Computed values

r2SCAN meta-GGA gives AgMnO16Sn6 in Pmmm an atomic volume of 12 A^3/atom. r²SCAN+rVV10, against HSE06's band edges gives an interstitial hydrogen atom (H_i) in orthorhombic tin monosulfide in Pnma a donor ionization energy of 0.29 eV, an acceptor level above the VBM of 0.88 eV, an energy separation between the deepest defect level and the nearest band edge of 0.29 eV and a formation energy of interstitial H⁺ with the Fermi level at the valence band maximum of 0.90 eV. HSEsol gives AgMg26Se26At in Cm a theoretical band-gap energy of 2.7 eV. r2SCAN meta-GGA predicts that Li4NiSn4O12 in C2/m has a formation enthalpy of -1.8 eV per atom. r2SCAN meta-GGA gives the (0001) facet of SbSn4Te2 in R-3m a surface energy of 0.1 J/m2. r²SCAN, against HSE06's band edges gives a boron-for-silicon substitution (B_Si) in Ga2MgN4Si in Pmn21 an acceptor level above the VBM of 1.28 eV and an energy separation between the deepest defect level and the nearest band edge of 1.28 eV. HSE06 hybrid DFT predicts that Sc3AsS3 in I4132 has a theoretical band-gap energy of 0.8 eV. r2SCAN meta-GGA gives TiRu4Ga5 in P4/nmm a K0 of 196 GPa.